{"formula": "CaFeO4", "sg": "I4_1/a, #88", "xc": "r2SCAN", "calculated bandgap [eV]": 1.32}
{"formula": "Cu2CdIn2Se5(011) surface", "sg": "C222_1, #20", "xc": "r2SCAN", "surface energy [J/m²]": 0.40}
{"formula": "FeSi-type OsSi", "sg": "P2_13, #198", "case": "temperature: 300, grain: 50, mass of: Os, mass: 101.1", "xc": "Boltzmann equation in r2SCAN, with Os's mass set to 101.1", "relative coherence contribution to the lattice thermal conductivity at 300 K (BTE, r2SCAN, one element's mass changed) [%]": 0.60, "Γ_4ph/Γ_total of heat-carrying phonons at 300 K (r2SCAN, BTE, mass of one element changed) [%]": 4.0, "Λ_50 at 300 K (phonon BTE, r2SCAN, mass of one element changed) [nm]": 52.3, "a-axis lattice thermal conductivity κ_lat at 300 K with mass substitution on one element (r2SCAN, phonon BTE) [W m⁻¹ K⁻¹]": 19.77, "r2SCAN lattice thermal conductivity κ_lat in the b direction at 300 K from the Boltzmann transport equation with one element's mass altered [W m⁻¹ K⁻¹]": 19.77, "phonon thermal conductivity in the c direction at 300 K from the BTE with r2SCAN force constants and one element assigned a different mass [W m⁻¹ K⁻¹]": 19.77}
{"formula": "Sc3TaN4", "sg": "P2/c", "xc": "Meep, on r2SCAN", "wire-grid polarisation extinction ratio for 365 nm light [dB]": 6.7, "wire-grid polarizer transmittance at 365 nm [%]": 77}